Calculated properties

According to RPBE ΔSCF on r2SCAN+rVV10 geometries, a surface Ti atom (bonded to 5 N, and to O of the adsorbate; 0.1 Å below the adsorbate-free surface's top heavy atom) beside intact adsorbed EtOH on bare TiN(100) (coverage 0.86 per nm²) (remark: its lab check passed, but had no case like this) has a Ti 2p3/2 binding energy shift relative to the substrate peak of 0.13 eV.

According to r2SCAN ΔSCF on r2SCAN+rVV10 geometries, a surface Ti atom (bonded to H and 8 Si, and to C and Mg of the adsorbate; level with the adsorbate-free surface's top heavy atom) beside intact adsorbed MgCp2 on clean (001)-oriented C54 TiSi2 surface (at a coverage of 0.64/nm²) (remark: its lab check passed, but had no case like this; the thin slab distorts; the surface is metastable, as it has a lower form; partly dissociated, with a bond stretched by over 18%) has a Ti 2p3/2 binding energy shift relative to the substrate peak of 0.62 eV, an initial-state Ti 2p3/2 chemical shift referenced to the substrate signal of 0.99 eV and a Ti 2p3/2 core-level shift from the substrate line (final-state part only) of -0.37 eV.